Computed values

## NbSnTe$_4$, nanosheet
DFT-PBEsol results
E$_{vac}$ − E$_F$: 5.09 eV

## TaNbMo2S8 [Imm2], +2% biaxial strain in the (010) plane
DFT-r2SCAN results
remark: doubtful
density of electronic states g(E) within roughly 0.4 eV on either side of the Fermi level: 0.335 states/eV per atom